Calculated properties

BaSrNF (R3m, no. 160); HSE06@PBE; calculated E_g^dir: 2.645 eV